With B3LYP, we obtain for V_Sc⁰ in ordered Sc0.375In0.375Al0.25N (P3m1) (32-site supercell) a theoretical widest gap near the Fermi level of 1.413 eV, a theoretical gap between filled and empty levels of 1.413 eV, a net spin moment of the cell of 3 μB and a largest spin moment on one atom of 0.636 μB.